SnZrS$_{3}$Se (space group P3m1) by r2SCAN+D3(BJ) → lattice constant a 3.695 Å, lattice constant c 12.02 Å